Calculated properties

Y2O3 [R-3c], (0001) surface, 5.0 Å film; GGA-PBE; electron affinity: 1.36 eV; vs observed: Y2O3 (Ia-3): electron affinity = 1.84 eV
SnGeSiN4 [P21/m], (010) surface, 7.9 Å film; r2SCAN+D3(BJ); electron affinity: 5.39 eV
CsCl-type caesium iodide [No. 221], (1 1 0) surface, 12.7 Å thick film; LDA; electron affinity: 1.79 eV; vs observed: CsI (Pm-3m): electron affinity = 0.1 eV
InAlB2Sb4 [Cm], (010) surface, 10.1 Å film; PBE+D3(BJ); electron affinity: 4.36 eV